* argutite (GeO2), nitrogen–vacancy defect pair (N_O–V_O), charge state +4, C1 symmetry, close to Cs: RPBE at r2SCAN's lattice N–O bond length at the defect 1.324 Å
* zircon-type HfSiO4, aluminum–nitrogen defect pair (Al_Si–N_O), charge state +3, C1 symmetry: r2SCAN N–O bond length at the defect 1.165 Å, net integrated spin magnetization 1 μ_B
* ordered Hf0.5Zr0.5O2 (Pc, No. 7), aluminum–nitrogen defect pair (Al_Hf–N_O), C1-symmetry defect of charge +1 at a 3-fold coordinated oxygen site, polar orthorhombic structure with alternating (001) layers of hafnium and zirconium: HSE06 at r2SCAN's lattice N–O bond length at the defect 1.397 Å, average distance between the defect Al atom and 2 neighboring O atoms 1.831 Å